| Crystal | Space group | Theory | Calculated direct gap E$_g$^dir [eV] | Calculated E$_{gap}$ with SO coupling [eV] |
|---|---|---|---|---|
| Ge2SiAs3 | C2/m | HSE06 hybrid DFT | 1.40 | 1.10 |